DFT results

| compound | space group | system | theory | remark | result |
|---|---|---|---|---|---|
| MnNb2Ta2 | I4/mmm | (101)-oriented surface, 12.4 Å film | vdW-DF-cx | - | DOS near E_F (about ±0.2 eV) 0.938 states/eV per atom |
| Ga2Pd3Mg3 | Cmcm | (001)-oriented surface, 13.1 Å film | HSE06 | - | DOS near E_F (about ±0.2 eV) 0.285 states/eV per atom |
| Au6SrGe | R-3m | (11-20)-oriented surface, 10.3 Å film | HISS | - | DOS near E_F (about ±0.2 eV) 0.204 states/eV per atom |
| Ti3Fe2Ga | P4/mmm | (110) surface, 8.2 Å film | LDA | - | DOS near E_F (about ±0.2 eV) 0.685 states/eV per atom |
| PtGaGe | F-43m | (110) surface, 10.5 Å film | optB86b-vdW | doubtful | DOS near E_F (about ±0.2 eV) 0.405 states/eV per atom |
| Hf6Sb2As | P-62m | (10-10)-oriented surface, 6.5 Å film | HSE06 | - | DOS near E_F (about ±0.2 eV) 0.426 states/eV per atom |
| NiCo2W | - | film, in (100) orientation,, about 9 Å thick ({110} on the underlying tetragonal axes), with Fe for the outermost Co | PBEsol | - | DOS near E_F (about ±0.2 eV) 1.259 states/eV per atom; spin polarisation of the electronic states near the Fermi level -24.78 %; maximum atom-resolved spin moment 2.143 μ_B |
| Ga2Zn3Ag2 | C2/m | (100)-oriented surface, 4.3 Å film | PBEsol | doubtful | DOS near E_F (about ±0.2 eV) 0.449 states/eV per atom |